Simulation summary

Crystal  Space group  System  Theory  Remark  Axial ⁹¹Zr hyperfine coupling b (A∥ = a + 2b) [MHz]
monoclinic ZrO2  P2_1/c  substitutional lanthanum impurity at the zirconium site neighboring hydrogen at an interstitial site, charge -1, spin 1/2, about C1 symmetry, nucleus: Zr with 7 O at 2.04 to 2.26 Å, 3.34 Å from the atom with the most spin  r2SCAN on HSE06 geometries  hardly checked against measurements for such a metal; this charge is never the stable one; the orbital term is left out, and may be large; the isotropic part lacks core polarization; in a test radical the isotropic part was over 25% off the all-electron value  -1.60